Computed values

- Mo4BSi (P4/mcc), (101) surface, 5.5 Å film: r2SCAN work function 4.2 eV
- NiIrSe4 (C2/m, #12), ultrathin sheet, 2 layers thick: HSEsol work function 5.7 eV
- MgNi6Ga8 (R-3), (0001) surface, 9.6 Å film: PBEsol work function 4.5 eV
- In5Cu2Sr(001) surface (C2/m, #12), slab thickness = 12.1 Å: BEEF-vdW work function 4.3 eV
- Sn2TaS2Se4 (C2/m, #12), ultrathin sheet, 1-layer-thick film: LDA work function 5.5 eV
- V3TiC2P2(11-20) surface (P3m1, #156), slab thickness = 7.6 Å: v2-sregTM work function 4.5 eV
- WMoGe2 (P-6m2), (11-20) surface, 6.3 Å film: PBEsol work function 4.4 eV
- Cu4Mg2Ca, (100) surface slab, thickness ≈ 13 Å, indices referred to the ordered cell, Ag substituted for the outermost Cu: HSE06 work function 3.8 eV
- TaTi2Ge2(100) surface (P4/mbm, #127), slab thickness = 10.2 Å: r2SCAN work function 4.2 eV
- Zn4Pd2Pt3(10-11) surface (P-3m1, #164), slab thickness = 10.1 Å: r2SCAN work function 4.5 eV
- Sn2NiBa(11-20) surface (R-3m, #166), slab thickness = 4.3 Å: PBEsol work function 3.5 eV
- AlGaAg2Y(100) surface (P4/nmm, #129), slab thickness = 4.1 Å: optB88-vdW work function 4.0 eV